{"formula": "Sc2Te2Se", "sg": "P3_112, trigonal", "xc": "r2SCAN+rVV10", "total magnetic moment per atom [μ_B/atom]": 0.0}
{"formula": "BaS3O9", "sg": "C2, monoclinic", "xc": "DFT-HSE06", "calculated minimum direct band gap [eV]": 4.35, "volumetric mass density [g/cm3]": 2.43, "formation energy ΔEcp relative to the most competing phases [meV per atom]": -7}
{"formula": "AgZrO3", "sg": "P21", "xc": "DFT-r2SCAN", "calculated minimum direct band gap [eV]": 0.45}
{"formula": "Ta2Fe3Ge", "sg": "P63/mmc", "xc": "DFT-r2SCAN", "K0 [GPa]": 192}
{"formula": "AlK3Sb2", "sg": "Ibam, orthorhombic", "xc": "r2SCAN+rVV10", "K0 [GPa]": 17}
{"formula": "BeMn3Nb2", "sg": "R-3m, rhombohedral", "xc": "DFT-PBEsol", "K0 [GPa]": 240}
{"formula": "Mn13Si3", "sg": "P4mm, tetragonal", "xc": "DFT-r2SCAN", "volumetric mass density [g/cm3]": 6.61, "formation energy ΔEcp relative to the most competing phases [meV per atom]": 60, "cohesive energy per atom [eV per atom]": 3.65, "electronic DOS g(EF) [per eV per atom]": 0.61}
{"formula": "Tc2Fe2Zn2O9", "sg": "P-3c1, trigonal", "xc": "DFT-r2SCAN", "total magnetic moment per atom [μ_B/atom]": 0.0}
{"formula": "Ni3ZnO4", "sg": "Pm-3m, cubic", "xc": "r2SCAN+U", "total magnetic moment per atom [μ_B/atom]": 0.0}
{"formula": "Ag2SiO3", "sg": "P2_12_12_1, orthorhombic", "case": "(011) facet", "xc": "DFT-r2SCAN", "ionisation energy [eV]": 5.5}
{"formula": "IrNiSbO6", "sg": "P4_2nm, tetragonal", "case": "(111) facet", "xc": "r2SCAN+U", "remark": "may be polar", "E_surf [J m-2]": 1.5}
{"formula": "ScW", "sg": "Cmmm", "xc": "DFT-r2SCAN", "calculated Eg [eV]": 0.0}
{"formula": "WIr3O8", "sg": "Immm, orthorhombic", "xc": "DFT-r2SCAN", "remark": "the magnetic order is undecided", "total magnetic moment per atom [μ_B/atom]": 0.1}
{"formula": "CoFe2B2", "sg": "P4/mbm, tetragonal", "xc": "DFT-r2SCAN", "average volume per atom [Å³/atom]": 9}
{"formula": "Cu2SiO4", "sg": "P2/c, monoclinic", "xc": "DFT-r2SCAN", "E_f [eV per atom]": -1.6}
{"formula": "Hf2GeN4", "sg": "P4_122, tetragonal", "xc": "DFT-r2SCAN", "total magnetic moment per atom [μ_B/atom]": 0.0}
{"formula": "Fe8TaHf3", "sg": "P3m1, trigonal", "case": "(10-13) facet", "xc": "DFT-r2SCAN", "E_surf [J m-2]": 2.7}
{"formula": "Ni2HfO4", "sg": "P21/c", "xc": "r2SCAN+U", "total magnetic moment per atom [μ_B/atom]": 0.0}
{"formula": "MnAl3", "sg": "I4/mmm", "xc": "DFT-r2SCAN", "average volume per atom [Å³/atom]": 14}
{"formula": "CuSc2O3(TeO3)", "sg": "P-1", "xc": "r2SCAN+rVV10", "E_f [eV per atom]": -2.4}
{"formula": "ZnFeZr2", "sg": "Fm-3m, cubic", "xc": "DFT-r2SCAN", "average volume per atom [Å³/atom]": 18}
{"formula": "GaSbTe", "sg": "R-3m", "xc": "r2SCAN+rVV10", "average volume per atom [Å³/atom]": 32}
{"formula": "Os4Cr3ScHg6Ba2O24", "sg": "R-3, rhombohedral", "case": "(0001) facet", "xc": "r2SCAN+rVV10", "remark": "may be polar", "E_surf [J m-2]": 1.4}
{"formula": "Cu3Zn2Ga3S8", "sg": "P-4", "xc": "DFT-r2SCAN", "average volume per atom [Å³/atom]": 19}